First-principles data

Crystal & Symmetry & System & Functional & Remark & Formation energy [eV atom⁻¹] \\
\hline
Zr$_{2}$Sn$_{2}$S$_{7}$Se & P3m1 & - & r²SCAN+D3(BJ) & - & -1.19 \\
Ta4Sb2AsP & P-3m1 & - & SevenNet-0 (machine-learned potential) & - & -0.33 \\
Ru$_{2}$SiGe & P2$_{1}$ & - & AM05 & doubtful: it includes the strain energy of another functional's geometry & -0.51 \\
Ge4SSeTe2 & R3m, no. 160 & ordering with R3m symmetry, 30% of pairs unlike & PET-MAD-S 1.6 (machine-learned potential) & - & -0.08 \\
BaSr2MgSb2O & I4mm & - & SCAN & doubtful: it includes the strain energy of another functional's geometry & -1.48 \\
Sr$_{3}$B$_{2}$O$_{6}$ & R$\bar{3}$c & - & DFT-LDA & doubtful: it includes the strain energy of another functional's geometry & -3.20 \\
ScNb$_{2}$Mg$_{2}$ & I4/mmm & - & DFT (r2SCAN) & - & 0.16 \\
C$_{10}$H$_{12}$Cl$_{2}$CuN$_{4}$O$_{2}$ & P$\bar{1}$ & - & rVV10 & - & -0.25 \\
ZnCuAgY$_{3}$Li$_{3}$ & P$\bar{6}$ & - & DFT (PBEsol) & - & -0.13 \\
AlIn$_{2}$La$_{6}$Ge & F222 & - & DFT (PBEsol) & - & -0.47 \\
Al$_{2}$CaSe$_{2}$S$_{2}$ & P$\bar{4}$ & - & DFT (PBEsol) & - & -1.26 \\
GaIn$_{5}$N$_{3}$Sb$_{3}$ & P3m1 & - & DFT (PBEsol) & - & 0.02 \\